First-principles data

Calculations on the Au2InGa2 (0001) surface (P6_3/mmc) (d_slab = 6.4 Å) with PBEsol yield a surface formation energy of 0.76 J/m^2. Calculations on the ordered NiGe0.5Si0.5 (010) surface (P2_1/m) (d_slab = 5.0 Å) with MACE-MPA-0 (machine-learned potential) yield a surface formation energy of 1.57 J/m^2.